Computed values

Rh<sub>4</sub>As<sub>4</sub>Te<sub>3</sub>S (space group Cm) (on the lattice of Rh4As4Se3S) was studied in vdW-DF-cx, where its density of states within about 0.4 eV of the Fermi level equals 0.128 states/eV per atom.

Y<sub>10</sub>PN (space group P2/m) (+3% biaxial strain in the (001) plane, other dimensions held) was studied in PBEsol, where its density of states within about 0.4 eV of the Fermi level equals 1.317 states/eV per atom, its energy relative to the unstrained cell equals 19.29 meV/atom and its mean in-plane stress, positive in tension equals 3.485 GPa.

Ag<sub>4</sub>InSn<sub>3</sub>Sb<sub>4</sub> (space group Pm) was studied in optB88-vdW (remark: doubtful: the k-mesh, or the interpolation on it, may be too coarse), where its density of states within about 0.4 eV of the Fermi level equals 0.423 states/eV per atom.

Within HISS, ZrTi<sub>2</sub>CuGa<sub>2</sub> (space group I4/mmm) is found to have a density of states within about 0.4 eV of the Fermi level of 0.520 states/eV per atom.

Ag<sub>5</sub>Pt (space group Pmmm) was studied in vdW-DF-cx, where its density of states within about 0.4 eV of the Fermi level equals 0.315 states/eV per atom.

Within vdW-DF-cx, ordered In$_{0.5}$Ga$_{0.5}$Al$_{2}$N$_{2}$P (space group Cm, #8) is found to have a density of states within about 0.4 eV of the Fermi level of 0.074 states/eV per atom.

CaAuAgSiGe (space group C222<sub>1</sub>) was studied in HSE06, where its density of states within about 0.4 eV of the Fermi level equals 0.248 states/eV per atom and its energy of mixing from CaAuAgGe2 and CaAuAgSi2 in the I-4m2 structure equals 0.500 meV/atom.

AlCd (space group P-3m1) (2 + 2 superlattice) was studied in MS0, where its density of states within about 0.4 eV of the Fermi level equals 0.330 states/eV per atom.

ordered Ta<sub>1.5</sub>Nb<sub>0.5</sub>Ni (space group Fmm2) was studied in LDA, where its density of states within about 0.4 eV of the Fermi level equals 0.976 states/eV per atom.

Within r²SCAN, Sc2NbSiO7 (space group Cm) (remark: doubtful: a missing or small moment may come from starting with too little spin, or none) is found to have a density of states within about 0.4 eV of the Fermi level of 0.334 states/eV per atom.

Within HSE06, NbCoNiSi2 (space group F222) is found to have a density of states within about 0.4 eV of the Fermi level of 0.255 states/eV per atom, a spin polarisation near the Fermi level of -38.69 % and a largest spin moment on one atom of 1.480 μB.

VFe (space group C2/c) was studied in LDA, where its density of states within about 0.4 eV of the Fermi level equals 1.251 states/eV per atom, its spin polarisation near the Fermi level equals 26.91 % and its largest spin moment on one atom equals 1.290 μB. Experimentally, VFe (Pm-3m) has an ordered moment of 0.91 μB (for Fe, ordered alloy, average Fe moment).

Ta<sub>2</sub>Pd<sub>3</sub>Ru<sub>3</sub>Si<sub>4</sub> (space group I4/mmm) was studied in PBEsol, where its density of states within about 0.4 eV of the Fermi level equals 0.646 states/eV per atom, its shear modulus (Hill average) equals 61.34 GPa, its Young's modulus (Hill average) equals 169.3 GPa, its highest zone-centre vibration of the computed cell equals 336.6 cm⁻¹, its energy of mixing from TaRu3Si2 and TaPd3Si2 in the P4/mmm structure equals 42.19 meV/atom and its Poisson's ratio (Hill average) equals 0.380.

Within HSE06+D3(BJ), ordered VSe<sub>0.75</sub>S<sub>1.25</sub> (space group Cm) is found to have a density of states within about 0.4 eV of the Fermi level of 0.156 states/eV per atom, a spin polarisation near the Fermi level of 67.72 % and a largest spin moment on one atom of 1.296 μB.

ScZn<sub>2</sub> (space group Cmmm) was studied in LDA, where its density of states within about 0.4 eV of the Fermi level equals 0.715 states/eV per atom.

Ba<sub>6</sub>InGaO<sub>10</sub> (space group I-42m) (+3% biaxial strain in the (001) plane, other dimensions held) was studied in LDA, where its density of states within about 0.4 eV of the Fermi level equals 1.145 states/eV per atom.

Hf2GeC (space group P4/mmm) was studied in PBEsol, where its density of states within about 0.4 eV of the Fermi level equals 0.190 states/eV per atom, its shear modulus (Hill average) equals 103.0 GPa, its Young's modulus (Hill average) equals 256.8 GPa, its highest zone-centre vibration of the computed cell equals 346.1 cm⁻¹, its Poisson's ratio (Hill average) equals 0.247 and its longitudinal speed of sound in a polycrystal equals 5.141 km/s.

Zr<sub>2</sub>Pd<sub>3</sub>Ag (space group P4mm) was studied in LDA, where its density of states within about 0.4 eV of the Fermi level equals 0.454 states/eV per atom.

Within PBEsol, BaSr<sub>2</sub>Ca<sub>3</sub>Mg<sub>6</sub> (space group C2/m) is found to have a density of states within about 0.4 eV of the Fermi level of 0.870 states/eV per atom, a shear modulus (Hill average) of 12.50 GPa, a Young's modulus (Hill average) of 31.62 GPa, a highest zone-centre vibration of the computed cell of 186.6 cm⁻¹, an energy of mixing from BaCaMg2 and SrCaMg2 in the P4/mmm structure of 1.849 meV/atom and a Poisson's ratio (Hill average) of 0.264.

TaNb<sub>3</sub>Pt (space group Cmmm) was studied in r²SCAN+D3(BJ), where its density of states within about 0.4 eV of the Fermi level equals 0.989 states/eV per atom and its energy of mixing from Ta4Pt and Nb4Pt in the Fmmm structure equals 2.002 meV/atom.

Si<sub>2</sub>GeC (space group P-4m2) was studied in HSE06, where its density of states within about 0.4 eV of the Fermi level equals 0.099 states/eV per atom.

Within r²SCAN+D3(BJ), HfSnPt<sub>3</sub>Se<sub>10</sub> (space group P3m1) (at 1.5 GPa) is found to have a density of states within about 0.4 eV of the Fermi level of 0.152 states/eV per atom.

Mo<sub>10</sub>AlSn (space group C2/m) was studied in r²SCAN+D3(BJ)-ATM, where its density of states within about 0.4 eV of the Fermi level equals 0.802 states/eV per atom.

AgMg<sub>3</sub>Zn<sub>2</sub> (space group Amm2) was studied in MS2, where its density of states within about 0.4 eV of the Fermi level equals 0.269 states/eV per atom.

Within PBEsol, YRu<sub>2</sub>GeAs (space group I4mm) (remark: doubtful: it relaxed to a cell whose proportions differ from the given one's by over 8%) is found to have a density of states within about 0.4 eV of the Fermi level of 0.419 states/eV per atom and a highest zone-centre vibration of the computed cell of 303.7 cm⁻¹.

Within SCAN, Co<sub>2</sub>TaSi<sub>2</sub> (space group Fmmm) is found to have a density of states within about 0.4 eV of the Fermi level of 0.442 states/eV per atom.

Within r²SCAN+SOC, VMo<sub>3</sub>Cu<sub>4</sub>Al<sub>4</sub> (space group I4mm) (at 16 GPa) is found to have a density of states within about 0.4 eV of the Fermi level of 0.445 states/eV per atom.

Within HSE06, Y<sub>5</sub>Sc<sub>3</sub>O<sub>4</sub> (space group C2) is found to have a density of states within about 0.4 eV of the Fermi level of 0.414 states/eV per atom and an energy of mixing from Sc2O and Y2O in the I41/amd structure of 46.74 meV/atom.

SrNiRuSi<sub>2</sub> (space group F222) was studied in HSE06, where its density of states within about 0.4 eV of the Fermi level equals 0.258 states/eV per atom and its highest zone-centre vibration of the computed cell equals 425.1 cm⁻¹.

Within BLYP, Ti6Al3CN2 (space group Cm) is found to have a density of states within about 0.4 eV of the Fermi level of 0.479 states/eV per atom.

In2SbAlP3As (space group Pm) was studied in r²SCAN, where its density of states within about 0.4 eV of the Fermi level equals 0.091 states/eV per atom and its highest zone-centre vibration of the computed cell equals 437.2 cm⁻¹.

Within TASK, ordered Sn<sub>2.5</sub>Ge<sub>0.5</sub>C<sub>2</sub> (space group Imm2) is found to have a density of states within about 0.4 eV of the Fermi level of 0.075 states/eV per atom.